r²SCAN+U and HSE06 run on CrHoTeO6 (P-31c, #163) finished: ε∞ = 3.81, ionic contribution to the dielectric constant = 8.05, real part of the refractive index = 1.95, double refraction = 0.155, reflectivity below the band gap = 0.104, electronic contribution to the polarizability = 12.6 Å³ per formula unit
r²SCAN and r²SCAN+rVV10 run on MgCaSrSbP (Cmc2_1, #36) finished: ε∞ = 7.92, ionic contribution to the dielectric constant = 6.29, real part of the refractive index = 2.81, double refraction = 0.078, reflectivity below the band gap = 0.226, electronic contribution to the polarizability = 23.6 Å³ per formula unit
r²SCAN run on Be2GeSiAs4 (I-4) finished: ε∞ = 10.4, ionic contribution to the dielectric constant = 1.03, real part of the refractive index = 3.23, double refraction = 0.001, reflectivity below the band gap = 0.277, electronic contribution to the polarizability = 28.0 Å³ per formula unit
r²SCAN+U and HSE06 run on MnH2CPO6 (C2/m, #12) finished: ε∞ = 2.57, ionic contribution to the dielectric constant = 3.52, real part of the refractive index = 1.60, double refraction = 0.099, reflectivity below the band gap = 0.054, electronic contribution to the polarizability = 9.50 Å³ per formula unit
r²SCAN run on GaInCu2Se4 (I-4, #82) finished: ε∞ = 10.6, ionic contribution to the dielectric constant = 2.70, real part of the refractive index = 3.25, double refraction = 0.014, reflectivity below the band gap = 0.281, electronic contribution to the polarizability = 33.7 Å³ per formula unit
HSE run on ZnMgS2 (Pmn2_1, #31) finished: ε∞ = 4.37, real part of the refractive index = 2.09, double refraction = 0.032, reflectivity below the band gap = 0.124, electronic contribution to the polarizability = 10.7 Å³ per formula unit
r²SCAN+U and HSE06 run on MoHfBa2O6 (I4/mmm, #139) finished: ε∞ = 4.93, ionic contribution to the dielectric constant = 24.5, real part of the refractive index = 2.22, double refraction = 0.010, reflectivity below the band gap = 0.143, electronic contribution to the polarizability = 19.1 Å³ per formula unit
r²SCAN and r²SCAN+rVV10 run on AsOF (P2_1, #4) finished: ε∞ = 2.88, ionic contribution to the dielectric constant = 2.27, real part of the refractive index = 1.70, double refraction = 0.156, reflectivity below the band gap = 0.067, electronic contribution to the polarizability = 4.40 Å³ per formula unit
r²SCAN run on potassium octahydridotriborate (Cmcm, #63) (remark: has imaginary modes) finished: ε∞ = 2.53, real part of the refractive index = 1.59, double refraction = 0.082, reflectivity below the band gap = 0.052, electronic contribution to the polarizability = 9.37 Å³ per formula unit, highest polar longitudinal optical phonon frequency = 2571 1/cm
HSE run on γ-lead tetragermanate finished: ε∞ = 3.53, real part of the refractive index = 1.88, double refraction = 0.070, reflectivity below the band gap = 0.093, electronic contribution to the polarizability = 19.5 Å³ per formula unit; vs expt.: PbGe4O9 (otjisumeite): refractive index 1.943 (single crystal, at 589 nm, greatest principal value)
r²SCAN run on In4Sc2O9 (P-3c1, #165) finished: ε∞ = 4.33, ionic contribution to the dielectric constant = 9.83, real part of the refractive index = 2.08, double refraction = 0.062, reflectivity below the band gap = 0.123, electronic contribution to the polarizability = 23.4 Å³ per formula unit
r²SCAN run on Zn2CdS3 (Cc, #9) finished: ε∞ = 5.48, ionic contribution to the dielectric constant = 3.38, real part of the refractive index = 2.34, double refraction = 0.014, reflectivity below the band gap = 0.161, electronic contribution to the polarizability = 18.3 Å³ per formula unit
HSE run on Fe2Sr2O5 (Ima2, #46) finished: ε∞ = 4.36, real part of the refractive index = 2.09, double refraction = 0.072, reflectivity below the band gap = 0.124, electronic contribution to the polarizability = 15.4 Å³ per formula unit
HSE run on TiMn2Ba3O9 (P6_3/mmc, #194) finished: ε∞ = 5.52, real part of the refractive index = 2.35, double refraction = 0.170, reflectivity below the band gap = 0.162, electronic contribution to the polarizability = 27.3 Å³ per formula unit
r²SCAN run on Mg3Si9B36C (R3m) finished: ε∞ = 9.01, ionic contribution to the dielectric constant = 11.3, real part of the refractive index = 3.00, double refraction = 0.083, reflectivity below the band gap = 0.250, electronic contribution to the polarizability = 83.5 Å³ per formula unit
r²SCAN and r²SCAN+rVV10 run on Ba2LuInSe5 (Cmc21) finished: ε∞ = 6.10, ionic contribution to the dielectric constant = 6.93, real part of the refractive index = 2.47, double refraction = 0.092, reflectivity below the band gap = 0.180, electronic contribution to the polarizability = 39.6 Å³ per formula unit
HSE run on SrAl2P4O14 (P-1, #2) finished: ε∞ = 2.60, real part of the refractive index = 1.61, double refraction = 0.028, reflectivity below the band gap = 0.055, electronic contribution to the polarizability = 19.9 Å³ per formula unit
r²SCAN run on La2Zr2O7 (Cmc21) finished: ε∞ = 4.41, ionic contribution to the dielectric constant = 34.0, real part of the refractive index = 2.10, double refraction = 0.047, reflectivity below the band gap = 0.126, electronic contribution to the polarizability = 20.7 Å³ per formula unit
HSE run on NH4AsO2 (P21/c) finished: ε∞ = 3.04, real part of the refractive index = 1.74, double refraction = 0.153, reflectivity below the band gap = 0.073, electronic contribution to the polarizability = 7.13 Å³ per formula unit
HSE run on GaScCu2O4 (P-3m1, #164) finished: ε∞ = 4.72, real part of the refractive index = 2.17, double refraction = 0.202, reflectivity below the band gap = 0.137, electronic contribution to the polarizability = 12.5 Å³ per formula unit
HSE run on Zr2CrIn2Se6 (C2/m, #12) finished: ε∞ = 12.2, real part of the refractive index = 3.49, double refraction = 0.437, reflectivity below the band gap = 0.307, electronic contribution to the polarizability = 53.6 Å³ per formula unit
r²SCAN+U and HSE06 run on WSi2O6 (C2/c, #15) finished: ε∞ = 3.25, ionic contribution to the dielectric constant = 4.48, real part of the refractive index = 1.80, double refraction = 0.006, reflectivity below the band gap = 0.082, electronic contribution to the polarizability = 11.4 Å³ per formula unit
HSE run on Pb(OH)Cl (C2/m) finished: ε∞ = 4.18, real part of the refractive index = 2.04, double refraction = 0.151, reflectivity below the band gap = 0.118, electronic contribution to the polarizability = 8.47 Å³ per formula unit
HSE run on strontium monoaluminate (Ama2, #40) finished: ε∞ = 2.68, real part of the refractive index = 1.64, double refraction = 0.007, reflectivity below the band gap = 0.058, electronic contribution to the polarizability = 8.25 Å³ per formula unit; vs expt.: SrAl2O4 (P21): refractive index 1.649 (at 589 nm, least principal value)
HSE run on beta-pearl ash (C2/c, #15) finished: ε∞ = 2.24, real part of the refractive index = 1.50, double refraction = 0.118, reflectivity below the band gap = 0.040, electronic contribution to the polarizability = 6.50 Å³ per formula unit; vs expt.: K2CO3 (monoclinic): refractive index 1.426 (at 589 nm, lower of two listed indices)
HSE run on CrPSe3S (C2/m, #12) finished: ε∞ = 7.56, real part of the refractive index = 2.75, double refraction = 0.716, reflectivity below the band gap = 0.218, electronic contribution to the polarizability = 22.1 Å³ per formula unit
r²SCAN run on AlNa3As2 (Ibam, #72) finished: ε∞ = 6.42, ionic contribution to the dielectric constant = 8.70, real part of the refractive index = 2.53, double refraction = 0.247, reflectivity below the band gap = 0.188, electronic contribution to the polarizability = 22.2 Å³ per formula unit
HSE run on MoAgO3F (P2_1/m, #11) finished: ε∞ = 4.23, real part of the refractive index = 2.06, double refraction = 0.278, reflectivity below the band gap = 0.120, electronic contribution to the polarizability = 10.5 Å³ per formula unit
HSE run on AgRuO4 (I41/a) finished: ε∞ = 7.33, real part of the refractive index = 2.71, double refraction = 0.157, reflectivity below the band gap = 0.212, electronic contribution to the polarizability = 12.6 Å³ per formula unit
r²SCAN run on CuBiO2 (Immm, #71) finished: ε∞ = 6.50, ionic contribution to the dielectric constant = 17.2, real part of the refractive index = 2.55, double refraction = 0.337, reflectivity below the band gap = 0.191, electronic contribution to the polarizability = 10.2 Å³ per formula unit
r²SCAN run on Ti3Pr2BaO10 (Cmcm, #63) finished: ε∞ = 4.96, real part of the refractive index = 2.23, double refraction = 0.107, reflectivity below the band gap = 0.145, electronic contribution to the polarizability = 28.7 Å³ per formula unit, highest polar longitudinal optical phonon frequency = 879 1/cm
HSE run on BaB5O7F3 (Cmc2_1, #36) finished: ε∞ = 2.28, real part of the refractive index = 1.51, double refraction = 0.109, reflectivity below the band gap = 0.041, electronic contribution to the polarizability = 13.6 Å³ per formula unit